Calculated properties

| Crystal | Space group | System | Functional | Remark | Result |
|---|---|---|---|---|---|
| amorphous gallium zinc oxide with an atomic Ga:Zn ratio of 1:1 | - | O atom (neighbours Zn at 1.86 Å (which has 3 O), Ga at 1.87 Å (4 O), Zn at 1.92 Å (4 O)), defect-free, melt-quenched sample 5, broadened by 1 eV, energy scale aligned to the experimental peak of ZnO | LAK with a full core hole on r²SCAN geometries | not checked against measurements; a learned potential made the glass | absolute height of the 1st of 4 peaks in the oxygen K-edge absorption spectrum 0.95 Mb; σ_peak (O K-edge, 2nd of 4 peaks) 0.71 Mb; O K-edge NEXAFS cross section at the 3rd of 4 maxima 0.53 Mb; absolute height of the 4th of 4 oxygen K-edge XAS peaks 0.47 Mb |
| HfZrO4 | Pc | S on O's site, polar orthorhombic phase, Hf and Zr in alternate (001) planes, charge +1, spin 1/2, on the O site with 2 Hf and 1 Zr at a mean 2.11 Å, about C1 symmetry, nucleus: O with 2 Zr at 2.14 to 2.28 Å and 2 Hf at 2.15 to 2.30 Å, 2.75 Å from the atom with the most spin | r²SCAN on HSE06 geometries | this charge is never the stable one; in a test radical the isotropic part was over 25% off the all-electron value | ¹⁷O A_iso -18.5 MHz; ¹⁷O anisotropic hfi parameter (A∥ − a)/2 -9.85 MHz |
| amorphous InGaZnO4 with a low mass density of 4.75 g cm⁻³ | - | In atom (neighbours O at 2.09, 2.11, 2.14, 2.14 and 2.29 Å; nearest metal Ga at 3.08 Å; 3.05 Å from the defect) at an O vacancy with two H 3.0 Å away (charge +1; as H2; the missing O was bonded to 1 Ga and 2 Zn; the metals nearest to the vacant site are Ga at 1.8 Å, Zn at 2.6 Å, Zn at 2.8 Å, In at 3.1 Å and Ga at 3.7 Å) | LAK on r²SCAN geometries | not checked against measurements; a learned potential made the glass; the structure isn't a minimum in HSE06; the isotropic part lacks core polarization; this form is never the stable one in HSE06 | ¹¹⁵In isotropic hyperfine coupling constant -33.1 MHz; A_min(¹¹⁵In) (hyperfine principal value of smallest magnitude) -30.6 MHz; principal value of A(¹¹⁵In) with the second-largest magnitude -33.4 MHz; strongest principal hyperfine coupling to the indium-115 nucleus -35.3 MHz |
| ALD surface step SiH4* + Br* → SiH3* + HBr* on Mo(321) with 6.3 nm⁻² of preadsorbed Br | - | slab cell with a surface area of 1.11 nm² | rev-vdW-DF2 | not checked against measurements; the layer rearranges into a higher form than its reference, and a lower one may exist; an adsorbed state may be short-lived; it may split as it lands | energy of reaction with all species adsorbed separately 0.62 eV |
| cleavage reaction N2H4(a) → 2 NH2(a) on the PF3-covered Ru(0001) facet (2.9 PF3 per square nanometre) | - | slab cell with a surface area of 1.02 nm² | r²SCAN+rVV10//rev-vdW-DF2 | the same calculation in rev-vdW-DF2 missed its lab check on clean surfaces' barriers; any barrier to entering the layer is left out | transition-state level on the energy profile, with the gas-phase reactant as zero -1.63 eV |
| monoclinic ZrO2 | P21/c | C on O's site next to Mg on Zr's site, in its lowest form at each charge | DFT-HSE06 | its two charges lie on unlike sites or axes; not checked against measurements | ε(+4/+2) − E_VBM at ΔV/V = -1.5% (hydrostatic) 2.539 eV; ε(+4/+2) − E_VBM at ΔV/V = +1.5% (hydrostatic) 2.755 eV; CTL (+4/+2) referenced to the valence band edge, -2% in-plane biaxial strain on (001) 2.666 eV; CTL (+4/+2) referenced to the valence band edge, +2% in-plane biaxial strain on (001) 2.755 eV; ε(+4/+2) − E_VBM under [100] uniaxial stress at -1% strain 2.656 eV; ε(+4/+2) − E_VBM under [100] uniaxial stress at +1% strain 2.632 eV |
| bare W(110) substrate | - | ordered monolayer of the carboxylic acid C12H24O3 (R-COOH → RCOO* + ½ H2, R = 11-hydroxyundecyl), molecular coverage 4.04 nm⁻², 2 per periodic cell | BEEF-vdW on rev-vdW-DF2 geometries | this kind of calculation missed its lab check; such changes were mostly too negative; a carboxylate has bent over, and binds through its carbon too | work function difference (coated minus uncoated) -1.90 eV |
| 4H-carborundum | #186 | Si-on-C antisite next to a S-on-C substitution (Si_C–S_C), 4H polytype, charge +2, on the C site with 4 Si at 1.89 Å, atom: C with 4 Si at 1.84 to 1.90 Å, 3.1 Å from the defect | HSE06 ΔSCF on r²SCAN geometries | such values missed their lab check | C 1s XPS chemical shift vs. the equivalent site in the defect-free crystal 0.95 eV; C 1s core-level binding energy shift relative to the average over C sites in the perfect crystal 0.93 eV |
| w-aluminium nitride | - | Zr-on-Al substitution next to a Mg-on-Al substitution (Zr_Al–Mg_Al), charge -1, spin 1/2, about Cs symmetry, nucleus: Zr with 5 N at 1.99 to 2.73 Å, part of the defect and with the most spin | r²SCAN on HSE06 geometries | not checked against measurements | e²qQ/h (⁹¹Zr) -25.3 MHz |
| (101) surface of α-cristobalite SiO2 with 4.9 Q³ silanols/nm² | - | band of the antisymmetric deformation of CH3 bonded to C (2 modes per cell) at the reacting site after the step O-H* + Hf(MeCp)2Me(OMe) → O-Hf(MeCp)Me(OMe)* + MeCpH, 1.6 nm² per periodic cell | DFT-PBEsol | not checked against measurements; the product may have lower forms | infrared intensity I⊥ (per cell, field perpendicular to the surface plane) 6.1 km/mol |
| tantalum diboride | #191 | Pt-on-Ta substitution (Pt_Ta) | DFT-r2SCAN | not checked against measurements; the ideal crystal is unstable in this method | defect formation energy of dissolved Pt, chemical potentials fixed by bulk Pt and bulk Ta 3.27 eV |
| non-crystalline GeSe | - | reaction Ge-Ge + HF → Ge-F + H-Ge of one molecule with one Ge-Ge bond, selected typical bond: 2.5 Å, target Ge coordination: 2 Se and 2 Ge, leaving Ge coordination: 2 Se and 2 Ge, angles to the bond at the leaving atom: 92°, 99°, 144° | r²SCAN on r²SCAN+rVV10 geometries | the same calculation in r2SCAN+rVV10 missed its lab check on reaction energies; a learned potential made the glass | net reaction energy E_rxn (reference: molecule in vacuum and empty glass matrix, negative values favorable) 0.54 eV |
| H-saturated diamond(100)-(2×1) (one H per dimer atom) bearing 4.0 adsorbed HCl per nm² | - | reaction HCl(g) → HCl(surface, split or whole), 1.01 nm² slab cell | r²SCAN+rVV10 | this method missed its lab check on metals; a rebuilt layer, which a real surface needn't reach | mean ΔE_rxn from zero up to this coverage 0.02 eV; coverage-averaged reaction energy, 3.0 nm⁻² → this coverage -0.27 eV |
| substitutional W on an Zn site with added H near the amorphous HfO2/amorphous InGaZn4O7 interface | - | depth in a-HfO2 = 0.3 Å, relative to interface 1 | TASK | one site in one model; one charge is only metastable; the glass itself may hold the carrier; the passivant doesn't stay bonded at the defect; includes a wider rearrangement of the stack; its depth differs with its charge; the same calculation in HSE06 missed its lab check | E(+4/+1) − EV, with EV of amorphous InGaZn4O7 2.60 eV |
| intermediate of the gas-phase oxidative addition Rh(MeCp) + GeH4 → RhH(GeH3)(MeCp) | - | total spin 1, having the pre-existing bonds as well as the new ones | PW6B95-D3(BJ)//ωB97X-D3(BJ) | not checked against measurements | relative enthalpy ΔH at 298 K (isolated reactants taken as zero) -109.8 kJ mol⁻¹ |
| cubic yttrium sesquioxide | - | Ge-on-Y substitution next to a F-on-O substitution (Ge_Y–F_O), charge -1, spin 1/2, on the Y site with 6 O at a mean 2.28 Å, about C1 symmetry, nucleus: O with 3 Y at 2.18 to 2.20 Å, 3.18 Å from the atom with the most spin | DFT-HSE06 | - | l = 1 component of the spin population in the atom's PAW sphere 0.013 electrons |
| clean In0.5Ga0.5As(110) slab | - | surface In atom (bonded to 2 As, and to F and Cl of the adsorbate; 0.7 Å below the adsorbate-free surface's top heavy atom) beside reacted ClF3 (split into Cl (on As and In), F (on Ga), F (on In) and F (on Ga and In)), surface coverage 0.69 nm⁻² | HSE06 ΔSCF on r²SCAN+rVV10 geometries | its lab check passed, but had no case like this; the alloy is an ordered stand-in; other products may be lower | In 3d5/2 CLS relative to the substrate component 0.66 eV |
| a free-standing (100) film of 6 cation layers cut from polar orthorhombic (Pca21) ZrO2 | - | polar axis c, 1×2 cell, bare, doped with 1 Al for Zr and 1 F for O per 51 Å² cell, dopants in the outermost cation layer | r²SCAN+rVV10 | not checked against measurements; the doped film is only metastable | shortest interatomic distance between Al and F 3.47 Å; mean Δ(bond vector) far from dopants 0.02 Å |
| m-hafnium(IV) oxide | - | Sr-on-Hf substitution next to a Sn-on-Hf substitution (Sr_Hf–Sn_Hf), charge -1, spin 1/2, about C1 symmetry, nucleus: Sn with 6 O at 1.99 to 2.14 Å, part of the defect, 2.78 Å from the atom with the most spin | r²SCAN on HSE06 geometries | this charge is never the stable one; the isotropic part lacks core polarization | Fermi contact term of the ¹¹⁹Sn hyperfine interaction 108 MHz; anisotropic part (A∥ − a)/2 of the ¹¹⁹Sn hyperfine interaction 4.42 MHz |
| amorphous 1:4:1 indium-gallium-zinc oxide | - | O atom (neighbours Ga at 1.92 Å (which has 5 O), Ga at 1.95 Å (3 O), Zn at 2.04 Å (4 O), Ga at 2.14 Å (6 O); 2.47 Å from the defect) at an O vacancy holding two H (charge 0; as two H on metals; the missing O was bonded to 1 In, 1 Ga and 1 Zn; nearest metals Ga at 1.7 Å, Zn at 2.1 Å, In at 2.3 Å, Ga at 3.3 Å and Ga at 3.7 Å) | HSE06 on r²SCAN geometries | such values missed their lab check; a learned potential made the glass | ¹⁷O QCC (C_Q) -2.40 MHz; electric-field-gradient (EFG) asymmetry η 0.67 |
| amorphous 10:1:1 indium-gallium-zinc oxide | - | O atom (bonded to 2 In and 1 Ga; 1.92 Å from the defect) at an O vacancy (charge +2; the missing O was bonded to 3 In and 1 Ga; nearest metals Ga at 2.0 Å, In at 2.3 Å, In at 2.4 Å, In at 2.9 Å and In at 3.5 Å) | LAK on r²SCAN geometries | such values missed their lab check; a learned potential made the glass; includes a lasting rearrangement of the glass | ¹⁷O QCC (C_Q) 5.53 MHz |
| Ni-doped Σ7 (321)[-111] symmetric tilt grain boundary of fcc Rh | - | substituted for Rh, areal solute concentration 1.23 atoms/nm² | DFT-r2SCAN | - | min. Ni-Rh interatomic distance, d_min 2.41 Å; net atomic charge of the Ni solute from Bader analysis 0.17 e; grain boundary expansion relative to the clean boundary, measured along the boundary normal -0.05 Å |
| P63mc 4H-SiC with 6.25% Pb occupancy of the C sublattice (3.0×10²¹ cm⁻³) | - | ordered neutral h-site dopants, 4 Si neighbors, undoped-host lattice (r2SCAN), site sym. 3m, w/o SOC | DFT-r2SCAN | not checked against measurements; the structure may be peculiar to so small a cell; another form is close in energy, and other methods may prefer it; the doped cell is a semimetal; the conduction band edge is ill-defined | ΔE of the lowest split CBM level (doped minus undoped) -2.898 eV; fraction of conduction-band-edge spectral weight in the lowest of the split levels 8 %; energy of the second-lowest split conduction-band-edge level in the doped crystal relative to the undoped edge -0.233 eV; spectral weight of the second-lowest level formed by splitting of the conduction band edge Ec 15 %; doping-induced conduction band edge shift ΔEc for the third split level from the bottom 0.111 eV; spectral weight of the third-lowest level into which the conduction band edge splits 36 % |
| amorphous 2:3:1 indium-gallium-zinc oxide | - | O atom (bonded to 1 In and 2 Ga at 1.83 to 2.04 Å), defect-free, melt-quenched sample 6 | r²SCAN with semicore states | such values missed their lab check; a learned potential made the glass | ¹⁷O QCC (C_Q) 4.58 MHz |